| compound | symmetry | functional | CIELAB lightness | a* (CIELAB colour) | CIELAB b* (+ yellow, − blue) | CIELAB chroma C* |
|---|---|---|---|---|---|---|
| Ta4CuTe4Se4 | F-43m | r2SCAN meta-GGA | 59 | 8 | -5 | 9 |